DD-r2SCAN run on monoclinic hafnium(IV) oxide (space group P2_1/c), Mg dopant on a Hf site, total magnetic moment 0 μB for q = 0 and 1 μB for q = -1 (remark: one charge is never the lowest (negative U); one vibration describes it poorly; such values missed their lab check) finished: energy of the effective phonon mode at charge 0, 1D configuration coordinate for the 0/-1 transition = 83 meV, Huang-Rhys parameter for charge state -1, from the relaxed geometry of charge state 0 = 120, energy of the effective phonon mode at charge -1, 1D configuration coordinate for the 0/-1 transition = 35 meV
DFT-r2SCAN run on β-trisilicon tetranitride, Au dopant on a Si site, total magnetic moment 2 μB for q = +1 and 1 μB for q = 0 (remark: the spin is unsure; such values missed their lab check) finished: energy of the effective phonon mode at charge +1, 1D configuration coordinate for the +1/0 transition = 37 meV, reorganisation energy λ for q = 0, starting at the q = +1 equilibrium geometry = 0.42 eV, Huang-Rhys parameter for charge state 0, from the relaxed geometry of charge state +1 = 6.5, energy of the effective phonon mode at charge 0, 1D configuration coordinate for the +1/0 transition = 43 meV, PL FWHM (0 K, electron capture, initial charge +1) = 0.45 eV
DFT-r2SCAN run on monoclinic zirconium(IV) oxide (space group P2_1/c), missing Zr atom, total spin moment of 1 μB in the -1 charge state and 0 μB in the -2 charge state, with a metastable structure in the -1 charge state (remark: one charge is never the lowest (negative U); such values missed their lab check) finished: energy of the effective phonon mode at charge -1, 1D configuration coordinate for the -1/-2 transition = 25 meV, reorganisation energy λ for q = -2, starting at the q = -1 equilibrium geometry = 1.44 eV, Huang-Rhys parameter for charge state -2, from the relaxed geometry of charge state -1 = 39, energy of the effective phonon mode at charge -2, 1D configuration coordinate for the -1/-2 transition = 32 meV, PL FWHM (0 K, electron capture, initial charge -1) = 0.51 eV
DFT-HSE06 run on low quartz (silicon(IV) oxide), Ga–H complex (Ga_Si–H_i), total magnetic moment 1 μB for q = +1 and 0 μB for q = 0 (remark: such values missed their lab check) finished: energy of the effective phonon mode at charge +1, 1D configuration coordinate for the +1/0 transition = 33 meV, reorganisation energy λ for q = 0, starting at the q = +1 equilibrium geometry = 1.40 eV, Huang-Rhys parameter for charge state 0, from the relaxed geometry of charge state +1 = 26, energy of the effective phonon mode at charge 0, 1D configuration coordinate for the +1/0 transition = 46 meV, PL FWHM (0 K, electron capture, initial charge +1) = 0.71 eV
DFT-r2SCAN run on monoclinic indium gallium zinc oxide (InGaZnO4) (space group P2/m), Se dopant on an O site, cation-ordered structure, O site coordinated by 1 Ga + 3 In, average distance 2.15 Å, total magnetic moment 1 μB for q = +1 and 0 μB for q = 0, metastable configuration for q = +1 (remark: one charge is never the lowest (negative U); such values missed their lab check) finished: energy of the effective phonon mode at charge +1, 1D configuration coordinate for the +1/0 transition = 20 meV, reorganisation energy λ for q = 0, starting at the q = +1 equilibrium geometry = 0.68 eV, Huang-Rhys parameter for charge state 0, from the relaxed geometry of charge state +1 = 20, energy of the effective phonon mode at charge 0, 1D configuration coordinate for the +1/0 transition = 26 meV, PL FWHM (0 K, electron capture, initial charge +1) = 0.42 eV
DFT-HSE06 run on bixbyite In2O3 (space group Ia-3), Al on In's site, on the In site with 6 O neighbours at a mean 2.19 Å, net spin 1 μB at charge +1 and 0 μB at charge 0, in a metastable form at charge 0 (remark: such values missed their lab check) finished: energy of the effective phonon mode at charge +1, 1D configuration coordinate for the +1/0 transition = 35 meV, reorganisation energy λ for q = 0, starting at the q = +1 equilibrium geometry = 1.53 eV, Huang-Rhys parameter for charge state 0, from the relaxed geometry of charge state +1 = 33, energy of the effective phonon mode at charge 0, 1D configuration coordinate for the +1/0 transition = 43 meV